First-principles data

Compound  Space group  System  experiment  Functional  Remark  Result
(100)-oriented Ca2Pt2Sn surface  Immm, #71  6.7 Å slab  -  DFT (r2SCAN)  -  mean nearest-neighbor separation 2.745 Å; film thickness measured between the outermost atomic centers 4.393 Å; shortest nearest-neighbor distance 2.580 Å
Au3Ag  Pmm2, #25  neutral silver vacancy defect (VAg), 32-atom supercell  -  DFT (r2SCAN)  -  mean outward relaxation of the nearest neighbours around the defect -0.042 Å; maximum change in position of a host atom 0.080 Å
Nb3Mo13  Pm-3m, #221  -  -  DFT (r2SCAN)  -  volume per atom 16.0 Å^3/atom
(010)-oriented Ag2AsSe3 surface  Imm2, #44  18.0 Å slab  -  DFT (r2SCAN)  -  DOS near E_F (about ±0.2 eV) 0.404 states/eV per atom
Hf2Zr3Sb3  P63/mcm  Nb substituting for Hf, 1 in 8  -  DFT (r2SCAN)  -  DOS near E_F (about ±0.4 eV) 0.780 states/eV per atom
ordered W0.5Mo0.5SeTe  P-3m1, #164  vanadium incorporated on the tungsten sublattice, 1/6 substitution  -  optB88-vdW  doubtful: it includes the strain energy of another functional's geometry  substitution energy -0.51 eV
ordered PuSb0.25P0.75  Pm-3m, #221  -  -  PET-OMat-S (machine-learned potential)  -  bulk modulus B 68 GPa
SnO2 (tin dioxide)  P-3m1, #164  isolated sheet, 2-layer  SnO2 (P42/mnm): electron affinity = 4.8 eV  r2SCAN+D3(BJ)  -  CBM depth below vacuum 5.64 eV
SrMg2Rh  Cmcm, #63  -  -  r2SCAN+SOC  -  DOS near E_F (about ±0.4 eV) 0.487 states/eV per atom
Pt3Au  Pmmm, #47  -  -  r2SCAN+SOC  -  DOS near E_F (about ±0.2 eV) 1.168 states/eV per atom; average v_F 3.109 10⁵ m/s
YRhZn4  F-43m  -  -  SOGGA  -  polycrystalline longitudinal sound velocity 5.154 km/s; S-wave velocity of the polycrystalline material 2.910 km/s; Debye temperature derived from elastic moduli 391.0 K
NiAs-type AlP  P63/mmc  Se substituting for Al, 1 in 18  -  HSE12s  -  DOS near E_F (about ±0.4 eV) 0.072 states/eV per atom